adsorbate-free cubic-phase TaN(100) with structural distortion, C atom (bonded to 3 H and Pt; C-Pt 2.12 Å) of intact adsorbed Pt(MeCp)Me3, coverage 0.65 per nm²
functional: r2SCAN ΔSCF on r2SCAN+rVV10 geometries
remark: not checked against measurements; the thin slab distorts; the surface is metastable, as it has a lower form; partly dissociated, with a bond stretched by over 18%; the slab is probably too thin, so it may be 0.4 eV off
C 1s XPS chemical shift vs. C bonded to 3 H and Pt in gas-phase (MeCp)PtMe3 (adsorbate-free surface work function added): -2.08 eV
initial-state part of the C 1s shift (relative to C bonded to 3 H and Pt in gaseous Pt(MeCp)Me3, after adding the adsorbate-free surface's work function): -0.13 eV
final-state (screening) part of the C 1s shift (relative to C bonded to 3 H and Pt in gaseous Pt(MeCp)Me3, after adding the adsorbate-free surface's work function): -1.95 eV

a-ZrO2-coated a-Al2O3, Zr atom (bonded to 7 O at 2.21 to 2.67 Å and 1 Zr at 3.68 Å; 2.0 Å from the defect's centre; 2.4 Å into the amorphous ZrO2 from the interface) at an O vacancy (charge -2; 4.2 Å into the amorphous ZrO2 from the interface) in a stack
functional: HSE06 ΔSCF
remark: atoms' shifts narrowly missed their lab check; one small model of the interface
ΔE_B(Zr 3d) relative to the same atom in the defect-free system: -2.78 eV